amorphous InGaZnO4 quenched at 3 K/ps, Zn atom (bonded to 4 O at 2.00 to 2.06 Å), defect-free, quenched sample 4 by r2SCAN with semicore states (remark: such values missed their lab check; a learned potential made the glass) -> ⁶⁷Zn NMR quadrupolar coupling parameter C_Q 10.5 MHz